First-principles data

| Formula | Case | Theory | Remark | Total ionisation cross section σ_ion for 200 eV electrons [Å²] | Total ionisation cross section σ_ion for 500 eV electrons [Å²] | Total ionisation cross section σ_ion for 1000 eV electrons [Å²] |
|---|---|---|---|---|---|---|
| gaseous HCl | name: hydrogen chloride | binary-encounter-Bethe (BEB) theory on G0W0 levels//ωB97X-D3(BJ) | not checked against measurements | 2.85 | 1.62 | 0.970 |
| gaseous CH2FCN | name: fluoroacetonitrile | binary-encounter-Bethe (BEB) theory on G0W0 levels//ωB97X-D3(BJ) | not checked against measurements | 5.66 | 3.53 | 2.20 |